triclinic sodium uranium molybdenum oxide (Na6UMo4O18) (P-1)
functional: r²SCAN
nearest neighbours (Mo–O): 1.73 Å
nearest neighbours (U–O): 1.81 Å
nearest neighbours (Na–O): 2.26 Å

orthorhombic vanadium manganese nickel phosphide (VMn2NiP2) (Pmc21)
functional: r²SCAN
nearest neighbours (Ni–P): 2.20 Å
nearest neighbours (Mn–P): 2.28 Å
nearest neighbours (V–P): 2.44 Å

orthorhombic calcium arsenide (Ca3As4) (Fdd2)
functional: r²SCAN+rVV10
nearest neighbours (As–As): 2.46 Å
nearest neighbours (Ca–As): 2.99 Å

Sr4SCl6 (P42/nmc)
functional: r²SCAN+rVV10
nearest neighbours (Sr–S): 2.84 Å
nearest neighbours (Sr–Cl): 2.91 Å

hexagonal thorium rhodium arsenide (ThRhAs) (P63mc)
functional: r²SCAN
nearest neighbours (Rh–As): 2.51 Å
nearest neighbours (Th–Rh): 3.03 Å

triclinic C14H20Co3N22O10 (P-1)
functional: r²SCAN+rVV10
nearest neighbours (O–H): 1.00 Å
nearest neighbours (C–H): 1.08 Å
nearest neighbours (N–N): 1.15 Å
nearest neighbours (C–O): 1.25 Å
nearest neighbours (C–N): 1.32 Å
nearest neighbours (Co–N): 2.05 Å

Sr2Sn2As2P (C2/m)
functional: r²SCAN+rVV10
nearest neighbours (Sn–P): 2.63 Å
nearest neighbours (Sn–As): 2.67 Å
nearest neighbours (Sr–P): 3.06 Å

K5Te3 (I4/m)
functional: r²SCAN+rVV10
nearest neighbours (Te–Te): 2.81 Å
nearest neighbours (K–K): 3.19 Å
nearest neighbours (K–Te): 3.40 Å

monoclinic C11H15AgCl2N2O6S (P21)
functional: r²SCAN+rVV10
nearest neighbours (C–Cl): 1.73 Å
nearest neighbours (Ag–N): 2.18 Å

cubic barium lanthanum tantalum oxide (Ba4LaTa3O12) (Im-3m)
functional: r²SCAN
nearest neighbours (Ta–O): 1.93 Å
nearest neighbours (La–O): 2.29 Å
nearest neighbours (Ba–O): 2.99 Å

orthorhombic intermetallic Ca3Mg11 (Immm)
functional: r²SCAN
nearest neighbours (Mg–Mg): 2.92 Å
nearest neighbours (Ca–Mg): 3.48 Å

La2Pd3CuP4 (P-4m2)
functional: r²SCAN
nearest neighbours (Pd–P): 2.41 Å
nearest neighbours (Cu–P): 2.49 Å
nearest neighbours (La–P): 3.20 Å

cubic iron scandium oxide (Fe2Sc2O7) (Fd-3m)
functional: r²SCAN+U
nearest neighbours (Fe–O): 1.91 Å
nearest neighbours (Sc–O): 2.10 Å

rhombohedral intermetallic Ba8SrAu6 (R-3)
functional: r²SCAN+rVV10
nearest neighbours (Ba–Au): 3.21 Å
nearest neighbours (Sr–Au): 3.25 Å

La2MgPd4Al3 (P-4m2)
functional: r²SCAN
nearest neighbours (Pd–Al): 2.52 Å
nearest neighbours (Mg–Pd): 2.63 Å
nearest neighbours (La–Pd): 3.34 Å

Pd15AuBi4 (P4/mmm)
functional: r²SCAN
nearest neighbours (Pd–Bi): 2.78 Å
nearest neighbours (Pd–Au): 2.82 Å
nearest neighbours (Pd–Pd): 2.82 Å

monoclinic intermetallic Cu5Au4Zn (C2/m)
functional: r²SCAN
nearest neighbours (Cu–Au): 2.61 Å
nearest neighbours (Cu–Cu): 2.65 Å
nearest neighbours (Cu–Zn): 2.69 Å

tetragonal intermetallic CuAg4 (P4/nmm)
functional: r²SCAN
nearest neighbours (Cu–Cu): 2.46 Å
nearest neighbours (Cu–Ag): 2.69 Å
nearest neighbours (Ag–Ag): 2.89 Å

monoclinic cesium lithium protactinium selenide (Cs3LiPa2Se6) (C2/m)
functional: r²SCAN+rVV10
nearest neighbours (Pa–Se): 2.88 Å
nearest neighbours (Li–Se): 2.95 Å
nearest neighbours (Cs–Se): 3.55 Å

tetragonal La8Si5As (I-4)
functional: r²SCAN
nearest neighbours (La–Si): 3.05 Å
nearest neighbours (La–As): 3.08 Å

tetragonal intermetallic PtAu4 (I4/m)
functional: r²SCAN
nearest neighbours (Au–Au): 2.87 Å
nearest neighbours (Pt–Au): 2.88 Å

orthorhombic KSrPS4 (Pnma)
functional: r²SCAN+rVV10
nearest neighbours (P–S): 2.03 Å
nearest neighbours (Sr–S): 2.97 Å
nearest neighbours (K–S): 3.32 Å

tetragonal intermetallic ZrAg4Zn5 (P4/mmm)
functional: r²SCAN
nearest neighbours (Ag–Zn): 2.72 Å
nearest neighbours (Zr–Zn): 2.91 Å

C12H14N2O (P-1)
functional: r²SCAN+rVV10
nearest neighbours (H–N): 1.02 Å
nearest neighbours (C–H): 1.08 Å
nearest neighbours (C–O): 1.22 Å
nearest neighbours (C–N): 1.31 Å
nearest neighbours (C–C): 1.39 Å